Computed values

B-doped silica glass with B/Si = 4/15 (simulated as Si$_{30}$B$_8$O$_{72}$), reaction B-O + H2 → B-H + H-O of one molecule with one B-O bond, one typical scissile bond of 1.36 Å, first coordination shell of the attacked B: 3 O, of the leaving O: 1 B and 1 Si subtending 149°; PBE0-D3(BJ) on r2SCAN+rVV10 geometries (remark: the glass is a bond-switching model); theoretical gap of the cell at Γ (before the molecule comes) 8.25 eV; theoretical gap of the cell at Γ (with the molecule beside it, before it reacts) 8.32 eV; theoretical gap of the cell at Γ (at the transition state) 8.04 eV; theoretical gap of the cell at Γ (in the product) 8.00 eV